DFT-r2SCAN predicts that CuPd$_2$H$_2$ (I4/mmm) has a magnetic moment of 0.00 Bohr magnetons per atom. DFT-r2SCAN gives Sn$_2$Au$_2$Sr (P4/nmm) a magnetic moment of 0.00 Bohr magnetons per atom. DFT-r2SCAN predicts that Ba5(BO3)3Cl (C2221) has a magnetic moment of 0.00 Bohr magnetons per atom. DFT-r2SCAN gives Fe2Pd5 (I4/mmm) (remark: the magnetic order is undecided) a magnetic moment of 1.14 Bohr magnetons per atom. DFT-r2SCAN predicts that Ti$_3$AlN$_2$ (P6$_3$/mmc) has a magnetic moment of 0.00 Bohr magnetons per atom. r2SCAN+U+rVV10 predicts that CrMo7Br16Cl8 (Cm) has a magnetic moment of 0.00 Bohr magnetons per atom. DFT-r2SCAN gives Hf2TiC2 (C2/m) a magnetic moment of 0.00 Bohr magnetons per atom. DFT-r2SCAN predicts that Au$_8$VO$_{32}$As$_7$ (C2) has a magnetic moment of 0.00 Bohr magnetons per atom. DFT-r2SCAN gives MoNbB (Cmcm) a magnetic moment of 0.00 Bohr magnetons per atom. DFT-HSE06 gives LiBi4Cu3W8O32 (P-1) a magnetic moment of 0.00 Bohr magnetons per atom. r2SCAN+rVV10 gives In$_3$PdMg (I4mm) a magnetic moment of 0.00 Bohr magnetons per atom. r2SCANh gives Mg8SnGe7As12P4 (P1) a magnetic moment of 0.00 Bohr magnetons per atom. DFT-HSE06 gives wurtzite CdS (P63mc) a magnetic moment of 0.00 Bohr magnetons per atom. r2SCAN+rVV10 gives HfGeSe3 (R-3) a magnetic moment of 0.00 Bohr magnetons per atom. r2SCANh gives Mg$_2$SeS (P$\bar{4}$m2) a magnetic moment of 0.00 Bohr magnetons per atom. DFT-r2SCAN predicts that HfNb2Re (Immm) has a magnetic moment of 0.00 Bohr magnetons per atom. DFT-HSE06 predicts that AgTbBaS$_3$ (C2/m) (remark: 4f moments left out) has a magnetic moment of 0.00 Bohr magnetons per atom. r2SCAN+rVV10 gives OsCd$_8$Hg$_7$Te$_8$Se$_8$ (P1) a magnetic moment of 0.00 Bohr magnetons per atom. B3LYP predicts that Ga$_8$Zn$_{15}$CdO$_{16}$N$_8$ (P1) has a magnetic moment of 0.00 Bohr magnetons per atom. DFT-r2SCAN gives InAgZr (P$\bar{6}$m2) a magnetic moment of 0.00 Bohr magnetons per atom. r2SCAN+rVV10 gives Ba5OS4 (I4) a magnetic moment of 0.00 Bohr magnetons per atom. DFT-r2SCAN gives AlCo$_4$Si$_3$ (R3) (remark: the magnetic order is undecided) a magnetic moment of 0.00 Bohr magnetons per atom. DFT-HSE06 gives ZrGe$_2$O$_6$ (P$\bar{3}$1m) a magnetic moment of 0.00 Bohr magnetons per atom. r2SCAN+rVV10 gives BaAgInSn2 (I-4m2) a magnetic moment of 0.00 Bohr magnetons per atom.